DFT results

decomposition of surface-bound CCO to surface-bound C2 and O on Mo(110) already carrying 10.7 O adatoms per nm², slab cell with a surface area of 1.12 nm²; harmonic transition-state theory on rev-vdW-DF2 (remark: this method missed its lab check on clean surfaces' barriers; the layer has a lower arrangement that the search missed; the barrier may be too high, as the path starts above the reactants' lowest state; the layer rearranges into a higher form than its reference, and a lower one may exist); log₁₀ of the forward rate constant kf (s⁻¹) at 200 °C -10.9; log₁₀ of the forward rate constant kf (s⁻¹) at 300 °C -7.0; log₁₀ of the forward rate constant kf (s⁻¹) at 400 °C -4.3
reaction AlH3(N(CH3)3)* → AlH3* + N(CH3)3* on Ru(0001) precovered with 13.8 Al per nm², slab cell with a surface area of 1.02 nm²; harmonic transition-state theory on optB88-vdW//rev-vdW-DF2 (remark: the same calculation in rev-vdW-DF2 missed its lab check on clean surfaces' barriers; an adsorbed state may be short-lived; the surface itself rearranges; no saddle, as the path falls straight to the products; may be too fast, as any rise to the separated fragments isn't counted); log₁₀ of the forward rate constant kf (s⁻¹) at 200 °C 10.8; log₁₀ of the forward rate constant kf (s⁻¹) at 300 °C 11.0; log₁₀ of the forward rate constant kf (s⁻¹) at 400 °C 11.1
BH2OC(CH3)(CHC(CH3)(O))* → BHOC(CH3)(CHC(CH3)(O))* + H* on Ir(111); harmonic transition-state theory on RPBE//rev-vdW-DF2 (remark: the barrier may be far too high, as the path may not begin at the reactant's lowest pose; an earlier saddle may be higher); log₁₀ of the forward rate constant kf (s⁻¹) at 200 °C 10.5; log₁₀ of the forward rate constant kf (s⁻¹) at 300 °C 11.0; log₁₀ of the forward rate constant kf (s⁻¹) at 400 °C 11.3; log10 of the reverse rate constant in s⁻¹ at 300 °C, per site at unit coverages 9.8; log10 of the reactive sticking coefficient at 300 °C -6.6
decomposition of surface-bound BHF to surface-bound BH and fluorine adatom on Rh(211); harmonic transition-state theory on r²SCAN+rVV10//rev-vdW-DF2 (remark: the same calculation in rev-vdW-DF2 missed its lab check on barriers; a lower path, on which other bonds change too, may exist; the slab's lower magnetic state isn't used); log₁₀ of the forward rate constant kf (s⁻¹) at 200 °C 3.6; log₁₀ of the forward rate constant kf (s⁻¹) at 300 °C 5.1; log₁₀ of the forward rate constant kf (s⁻¹) at 400 °C 6.1; log10 of the reverse rate constant in s⁻¹ at 300 °C, per site at unit coverages -0.8
reaction (Cp)* → cyclo[CCHCHCHCH]* + H* on Si-terminated tetragonal MoSi2(112); harmonic transition-state theory on rev-vdW-DF2 (remark: this method missed its lab check on barriers; the surface itself rearranges); log₁₀ of the forward rate constant kf (s⁻¹) at 200 °C -0.1; log₁₀ of the forward rate constant kf (s⁻¹) at 300 °C 2.4; log₁₀ of the forward rate constant kf (s⁻¹) at 400 °C 4.2
the reaction Ti(CH3CH(CH3)O)4(NH3)* → Ti(CH3CH(CH3)O)4* + NH3* on N/Ti-terminated TiN(100); harmonic transition-state theory on rev-vdW-DF2 (remark: this method missed its lab check on barriers; no saddle was found on the path); log₁₀ of the forward rate constant kf (s⁻¹) at 200 °C 13.0; log₁₀ of the forward rate constant kf (s⁻¹) at 300 °C 13.1; log₁₀ of the forward rate constant kf (s⁻¹) at 400 °C 13.1; log10 of the reverse rate constant in s⁻¹ at 300 °C, per site at unit coverages 8.5
the reaction CH3CH* → CH3C* + H* on Al/Rh-terminated RhAl(110); harmonic transition-state theory on optB88-vdW//rev-vdW-DF2 (remark: the same calculation in rev-vdW-DF2 missed its lab check on barriers); log₁₀ of the forward rate constant kf (s⁻¹) at 200 °C 8.3; log₁₀ of the forward rate constant kf (s⁻¹) at 300 °C 9.1; log₁₀ of the forward rate constant kf (s⁻¹) at 400 °C 9.8; log10 of the reverse rate constant in s⁻¹ at 300 °C, per site at unit coverages 6.3
reaction TiCpCl2* → TiCl2* + (Cp)* on Al-terminated Al3Ti(110); harmonic transition-state theory on r²SCAN+rVV10//rev-vdW-DF2 (remark: the same calculation in rev-vdW-DF2 missed its lab check on barriers; may include the slab's own magnetism; DFT didn't follow the whole path; an earlier saddle may be higher); log₁₀ of the forward rate constant kf (s⁻¹) at 200 °C -2.1; log₁₀ of the forward rate constant kf (s⁻¹) at 300 °C 0.7; log₁₀ of the forward rate constant kf (s⁻¹) at 400 °C 2.7
reaction cyclo[C(CH2CH3)CH2CH2CHCH]* → EtCpH* + H* on Co/Si-terminated CoSi2(110), EtCpH: 1-ethylcyclopentadiene; harmonic transition-state theory on RPBE//rev-vdW-DF2; log₁₀ of the forward rate constant kf (s⁻¹) at 200 °C 5.6; log₁₀ of the forward rate constant kf (s⁻¹) at 300 °C 6.8; log₁₀ of the forward rate constant kf (s⁻¹) at 400 °C 7.7; log10 of the reverse rate constant in s⁻¹ at 300 °C, per site at unit coverages 10.8
SiClI* → SiCl* + I* step on the Ni-terminated δ-Ni2Si(100) slab (axes b < a < c); harmonic transition-state theory on r²SCAN+rVV10//rev-vdW-DF2 (remark: the same calculation in rev-vdW-DF2 missed its lab check on barriers; an adsorbate has partly split; the saddle has no imaginary mode on a rigid slab); log₁₀ of the forward rate constant kf (s⁻¹) at 200 °C 7.1; log₁₀ of the forward rate constant kf (s⁻¹) at 300 °C 8.1; log₁₀ of the forward rate constant kf (s⁻¹) at 400 °C 8.8
reaction Al(Me-amd)(CH3)* → Al(Me-amd)* + CH3* on Al-terminated θ-CuAl2(001) precovered with 8.2 N per nm², 1.46 nm² cell, Me-amd: N,N'-dimethylacetamidinate; harmonic transition-state theory on rev-vdW-DF2 (remark: this method missed its lab check on clean surfaces' barriers; the surface itself rearranges; the saddle has no imaginary mode on a rigid slab; the search may have missed a lower arrangement of the layer; may include a further rebuilding of the surface); log₁₀ of the forward rate constant kf (s⁻¹) at 200 °C -2.8; log₁₀ of the forward rate constant kf (s⁻¹) at 300 °C -0.2; log₁₀ of the forward rate constant kf (s⁻¹) at 400 °C 1.7; log10 of the reverse rate constant in s⁻¹ at 300 °C, per site at unit coverages 5.5
the reaction Si3H8* → SiH3SiH2* + SiH3* on Si-terminated TiSi(210) (axes b < c < a); harmonic transition-state theory on RPBE//rev-vdW-DF2 (remark: an adsorbate has partly split; it probably has a faster way to split); log₁₀ of the forward rate constant kf (s⁻¹) at 200 °C 9.8; log₁₀ of the forward rate constant kf (s⁻¹) at 300 °C 10.3; log₁₀ of the forward rate constant kf (s⁻¹) at 400 °C 10.6